Simulation summary

[HSE06 hybrid DFT] hexagonal HfCu₂Al (P6₃/mmc), Sn atom occupying an Al lattice site, 1 in 8 (remark: doubtful: it includes the strain energy of another functional's geometry): substitution energy E_sub = 0.28 eV
[r2SCAN+rVV10] trigonal CdZn₅SeTe₅ (P3m1), Sb atom occupying a Se lattice site, 1 in 4 (remark: doubtful: the moment doesn't fit the electron count, so bands are partly filled on this k-mesh): net magnetic moment of the simulation cell (spin only) = 0.778 μB, largest local magnetic moment (spin contribution) = 0.183 μB